DFT results

1. cubic Al4N3P (space group No. 215), (001) biaxial strain, ε = +1.5%: vdW-DF-cx energy relative to the unstrained cell 3.404 meV/atom, mean in-plane stress, positive in tension 2.799 GPa
2. monoclinic Ta2NiPdAl2 (space group No. 12): EAM (force field) (remark: doubtful: it relaxed to a cell whose proportions differ from the given one's by over 8%) bulk modulus 141 GPa